crystal & case & functional & remark & energy of the equally strained crystal that it was cut from relative to the bulk monoclinic (P21/c) phase without strain [meV per cation] \\
\hline
a free-standing (111) film of 5 cation layers cut from cubic P-43m HfO2 & at -1.5% biaxial strain, bare, held to its symmetry & one-shot HSE06 on r2SCAN+rVV10 orbitals and geometries & not checked against measurements & 196.9 \\